DFT results

a single Cu adatom at an A step (with a square microfacet), with Ta in every second site of its edge, of Cu(111) | DFT (PBEsol) (remark: the same calculation in r2SCAN+rVV10 missed its lab check on metal adatoms; the added element's arrangement is assumed) | E$_{ads}$ at the step foot (vs. free atom, negative = bound): -4.041 eV